Simulation summary

Li3Co5O8 (C2/m) by r2SCAN+U -> net spin moment 0.12 μB/atom
Hg2Au3Sc3S8 (R-3m) by r2SCAN+rVV10 -> net spin moment 0.00 μB/atom
MgCoSi (Pnma) by r²SCAN -> net spin moment 0.00 μB/atom
Pa2O (I41/amd) by r²SCAN -> net spin moment 0.00 μB/atom
NaH4BO4 (P2) by r2SCAN+rVV10 -> net spin moment 0.00 μB/atom
LuScFe3Co (P63mc) by r²SCAN -> net spin moment 1.17 μB/atom
ClO2F3 (Imm2) by r2SCAN+rVV10 -> net spin moment 0.00 μB/atom
UTa4C2N3 (R-3m) by r²SCAN (remark: the magnetic order is undecided) -> net spin moment 0.00 μB/atom
Pt2SeBr2 (I-4m2) by r2SCAN+rVV10 -> net spin moment 0.00 μB/atom
BeF2 (Fd-3m) by r²SCAN -> net spin moment 0.00 μB/atom
RuP (Pnma) by PBE -> net spin moment 0.00 μB/atom
Lu4BiO4Br (P-1) by r²SCAN -> net spin moment 0.00 μB/atom
BaMgZn (Pnma) by PBE -> net spin moment 0.00 μB/atom
BiUSe (P4/nmm) by r²SCAN (remark: the magnetic order is undecided) -> net spin moment 0.98 μB/atom
KCuMoS4 (I-4) by r2SCAN+rVV10 -> net spin moment 0.00 μB/atom
Tl3InTe4 (I-42m) by r²SCAN -> net spin moment 0.00 μB/atom